Calculations on the reaction [C2F3O2]* + MoO2Cl2 → Cl* + [C2F3O2]MoO2Cl at a full inhibitor layer of CF3COOH (bound by CF3COOH + OH* → C2O2F3* + H2O; 3.4 per nm²) on amorphous SiO2 with 4.1 OH per nm² (1.45 nm² cell) with rev-vdW-DF2//r²SCAN+rVV10 (remark: not checked against measurements; one patch of a glass that a learned potential made; the slab has a lower form) yield an apparent barrier (transition state vs. separated reactants) of 1.46 eV, a reaction barrier from the adsorbed state of 1.80 eV, a ΔE_rxn (separated reactants → adsorbed products) of 0.16 eV and a reaction energy from the separated reactants to the separated products of 0.56 eV.
With CCSD(T)-corrected RPA+rSE//r²SCAN+rVV10, we obtain for HfCl4 adsorbed on Si(110), with one H on each top Si atom (coverage 0.80 per nm², intact) (remark: not checked against measurements) an energy of adsorption, negative when adsorption is favorable of -0.39 eV.
Calculations on the Li_i–Al_Hf center in baddeleyite-type HfO2 (charge-state-specific ground-state geometry) with DD-r²SCAN (remark: the supercell may bias an open shell's anisotropy; not checked against measurements) yield a linear strain dependence of the formation energy under in-plane biaxial tension on (001), defect charge +1, Fermi level pinned at the valence band edge of 132 meV/% and a strain coefficient of the formation energy for uniaxial stress along [100], tension positive, charge state q = +1, EF = VBM of 59 meV/%.
With ωB97M-V/SMD//B3LYP-D4, we obtain for aqueous-phase Si–Ge bond scission by OH⁻ in the Si(OSiH3)2(GeH3)-GeH3 model cluster for SiGe under native oxide (associative pathway, 3 additional explicit waters, etchant concentration 1 mol/L) (remark: this method missed its lab check; ωB97M-V's barriers for Ge and SiGe are far above those from measured etch rates) an electronic part (gas phase) of the Gibbs activation barrier at 25 °C of -88.4 kJ mol⁻¹, a solvation contribution to the Gibbs free energy of activation (implicit solvent, 25 °C) of 59.1 kJ mol⁻¹, a ΔZPE term of the free-energy barrier ΔG‡ at 25 °C of 4.2 kJ mol⁻¹, a thermal enthalpy term in the activation free energy at 25 °C of -3.5 kJ mol⁻¹ and a contribution of the entropy of activation to ΔG‡ at 25 °C (−TΔS‡) of 64.9 kJ mol⁻¹.
Calculations on gaseous SF2Br (name: bromodifluorosulfur) with ωB97M-V//ωB97X-D3(BJ) (remark: not checked against measurements) yield a VIE of 10.44 eV, a vertical EA of 2.57 eV, an adiabatic electron affinity of 3.61 eV and a vertical electron detachment energy of the anion of 4.12 eV.
With a mean-field microkinetic model on r²SCAN+rVV10//rev-vdW-DF2 (worse than guessing on published processes), we obtain for thermal AB-cycle ALD of CoAl (A = CoCl2, B = Al(C2H5)3) on Al/Co-terminated CoAl(110) (doses: 10 Pa for 2 s then 100 Pa for 10 s, with 5 s purges) (remark: this model missed its lab check; growth from the precursor alone may be false; the slab's lower magnetic state isn't used; unlimited, CVD-like growth from an endless supply of gas, with solid C favoured; the amount may depend on the film's assumed reach) a net growth per cycle of aluminum at a deposition temperature of 300 °C of 56 atoms/nm² and a net growth per cycle of cobalt at a deposition temperature of 300 °C of 41 atoms/nm².
With DFT-r2SCAN, we obtain for an In atom (with a share of the trapped electrons; neighbours O at 2.07, 2.13, 2.18 and 2.28 Å; nearest metal Ga at 2.70 Å; 1.83 Å from the defect) at an O vacancy (charge 0; the missing O was bonded to 2 In, 1 Ga and 1 Zn; nearest metals Ga at 1.6 Å, In at 1.8 Å, Zn at 2.3 Å, In at 2.7 Å and In at 3.5 Å) in amorphous In-Ga-Zn oxide (In:Ga:Zn = 5:1:6) (remark: not checked against measurements; a learned potential made the glass; with the core hole its sign may differ) an initial-state In 1s core-level binding energy shift relative to the In average in the defect-free film of 0.10 eV and an initial-state ΔBE(In 1s) vs. the same atom without the defect of -0.03 eV.
Calculations on a C atom (in C4H10Ga; bonded to 2 H, C and Ga; C-C 1.53 Å, C-Ga 1.96 Å) of reacted GaEt3 (split into C4H10Ga (on O) and C2H5 (on Ga)) on bare, unpassivated amorphous InGaZnO4 (coverage 0.86 × 10¹⁴ cm⁻²) with r²SCAN ΔSCF on r²SCAN+rVV10 geometries (remark: not checked against measurements; one small patch, and a learned potential made the glass; other products may be lower) yield a core-level C 1s binding-energy shift (relative to C bonded to 2 H, C and Ga in gaseous GaEt3) of -0.46 eV, an initial-state part of the C 1s shift (relative to C bonded to 2 H, C and Ga in gaseous GaEt3) of 0.61 eV and a final-state (screening) part of the C 1s shift (relative to C bonded to 2 H, C and Ga in gaseous GaEt3) of -1.07 eV.
Calculations on a surface Al atom (bonded to 3 O, and to Cl of the adsorbate; 0.7 Å above the adsorbate-free surface's top heavy atom) beside intact adsorbed MoOCl4 on Al2O3(0001) (α phase, clean surface) (coverage 0.73 × 10¹⁴ cm⁻²) with HSE06 ΔSCF on r²SCAN+rVV10 geometries (remark: its lab check passed, but had no case like this; partly dissociated, with a bond stretched by over 18%; a bond of the surface opens) yield an Al 2p3/2 core-level shift with respect to the substrate line of 0.70 eV.
Calculations on the gas-phase reaction MoO2Br2 + SiH(OSiH3)3 → Mo(OSi(OSiH3)3)(OH)Br2 (second reactant: a molecular model of a hydride; surface modeled: silica) with ωB97X-D3(BJ) yield an activation entropy at 298 K and 1 bar relative to the separated reactants on the singlet surface of -188.7 J/(mol K) and a ΔZPE‡ (singlet, relative to separated reactants) of -5.1 kJ mol⁻¹.
Calculations on a Cl atom (bonded to Si of the surface; Cl-surface Si 2.02 Å; one of 3 alike) of the adsorbed product of the step HfCl3* → HfCl2* + Cl* (earlier: HfCl4 dissociates at its bond to Cl) on clean β-Si3N4(0001) surface (coverage 0.67 × 10¹⁴ cm⁻²) with r²SCAN ΔSCF on r²SCAN+rVV10 geometries (remark: its lab check passed, but had no case like this; the surface is metastable, as it has a lower form; the product may have lower forms) yield a Cl 2p3/2 binding energy (referenced to the vacuum level of the adsorbate-free surface, calibrated to one measured line) of 204.54 eV.
With DFT-HSE06, we obtain for Fe_i in B-Ta2O5 [C2/c] (remark: a lower state may be missing; this method missed its lab check on levels) an E_ZPL (hole capture, initial charge +2) of 2.59 eV, a lattice relaxation energy for hole capture by the +2 charge state of 1.22 eV, a mean phonon energy ħω for hole capture at q = +2 of 66 meV, a HR factor S, lower limit (h⁺ capture, charge state +2) of 18.6, a classical energy barrier for hole capture by multiphonon emission at charge +2 of 0.38 eV and a free-to-bound emission peak (radiative hole capture, initial q = +2) of 1.37 eV.
With DFT (LDA), we obtain for polar orthorhombic (Pca21) Hf0.5Zr0.5O2 with Lu on 6.25% of the cation sites and Ta on 6.25% of the cation sites (stress-free, one quasi-random Hf14Zr14Lu2Ta2O64 cell) (remark: not checked against measurements) a bulk modulus (Voigt–Reuss–Hill average) of 229 GPa and a Hill-averaged shear modulus of 113 GPa.
Calculations on v_Ge in rutile GeO2 [P42/mnm] (charge 0, spin 1, about Cs symmetry, nucleus: O with 2 Ge at 1.73 to 1.77 Å, 2.49 Å from the atom with the most spin) with DFT-HSE06 (remark: a lower, rearranged state exists; the state is in doubt; the ground state is unsure) yield a ¹⁷O hyperfine coupling (Axx + Ayy + Azz)/3 of 1.80 MHz, a ¹⁷O anisotropic hfi parameter (A∥ − a)/2 of -1.93 MHz, an e²qQ/h for ¹⁷O of -8.51 MHz, an EFG asymmetry parameter η of 0.58, an integrated spin magnetization in the atom's Voronoi volume of 0.021 electrons and a net p-electron spin within the atom's projector augmented-wave sphere of 0.019 electrons.
Calculations on a rutile cell of 8 TiO2 formula units with substitution of 1 Er for Ti and 1 F for O (space group Cm, lowest-energy configuration sampled, fully relaxed at zero pressure, a ≤ b in the parent rutile frame) with DFT (LDA) (remark: the same calculation in PBEsol on the r2SCAN+rVV10 structure missed its lab check) yield an optical relative permittivity parallel to a of 6.35, an optical dielectric constant along the b axis of 6.35 and an ε∞ (E ∥ c) of 7.18.
Calculations on wurtzite GaN with Ca on 16.7% of the cation sites and Zr on 16.7% of the cation sites (stress-free, one quasi-random Ga32Ca8Zr8N48 cell) with r²SCAN+rVV10 yield an average Z*_Born(N) for directions perpendicular to c of -2.82 e and a mean Z*33 of N (3 ∥ c) of -2.94 e.
With r²SCAN+rVV10, we obtain for an isolated slab with 2 metal-atom layers built from bulk P21/c ZrO2 in the (-111) orientation (before adsorption) (remark: not checked against measurements; rough) an energy of an S = 1 state with respect to the S = 0 state of 4.5 eV.
With r²SCAN-D4//ωB97X-D3(BJ), we obtain for the gas-phase ion-pair formation e⁻ + TiCp(NMe2) → Ti(NMe2)⁺ + Cp⁻ + e⁻ (remark: not checked against measurements) a thermodynamic energy threshold E_thr at 0 K of 8.37 eV.
With r²SCAN-D4//ωB97X-D3(BJ), we obtain for gaseous Co(EtCp) (name: (ethylcyclopentadienyl)cobalt) (remark: not checked against measurements) a vertical EA of 0.97 eV, an adiabatic electron affinity of 0.99 eV and a vertical electron detachment energy of the anion of 1.10 eV.
With r²SCAN on HSE06 geometries, we obtain for Fe_Ti in rutile (TiO2) (charge +2, spin 2, about Cs symmetry, nucleus: O with 1 Fe at 1.76 Å and 2 Ti at 2.08 to 2.18 Å, 1.76 Å from the atom with the most spin, mean of 2 alike) (remark: in a test radical the isotropic part was over 25% off the all-electron value) a ¹⁷O hyperfine coupling (Axx + Ayy + Azz)/3 of -10.1 MHz and a ¹⁷O anisotropic hfi parameter (A∥ − a)/2 of -9.67 MHz.
Calculations on C on Si's site near the interface of nitrided SiO2 on the polar faces of 4H-SiC (5.8 Å into the 4H-SiC from interface 1, the Si face, (0001), of 4H-SiC against nitrided SiO2, at a site bonded to 4 C) with DFT-r2SCAN (remark: one site in one model; one charge is only metastable; the same calculation in HSE06 missed its lab check) yield an ε(+1/0) − E_VBM, 4H-SiC of -0.28 eV, an ε(0/-1) − E_VBM, 4H-SiC of 2.95 eV, an ε(0/-2) − E_VBM, 4H-SiC of 2.96 eV and an ε(-1/-2) − E_VBM, 4H-SiC of 2.96 eV.
Calculations on an ordered monolayer of the thiol C12H23F3S (R-SH → RS* + ½ H2, R = 12,12,12-trifluorododecyl) on clean Cu(111) single-crystal surface (4.55 molecules/nm², 1 per cell) with optB88-vdW on rev-vdW-DF2 geometries (remark: this kind of calculation missed its lab check; without the metal adatoms that real thiolates bind; such changes were mostly too negative; noisy by about 0.05 eV) yield a work function change upon coating of 0.12 eV.
Calculations on Cl⁻ production by DEA to gas-phase GaCl(OH) with Ga(OH) as the neutral fragment with PBE0-D3(BJ)//ωB97X-D3(BJ) (remark: not checked against measurements) yield a thermodynamic energy threshold E_thr at 0 K of -1.29 eV.
Calculations on the (40-43)[1-210] symmetric tilt grain boundary in hcp Ru with DFT-r2SCAN yield a nearest-neighbor Ru-Ru distance (shortest) of 2.47 Å.